Q: What does GGA-PBE give for BaSrTi$_2$O$_6$ (BST50) (No. 123) (-1.2% isotropic strain within the (100) plane)?
A: The m$_e$* is 0.59 mₑ.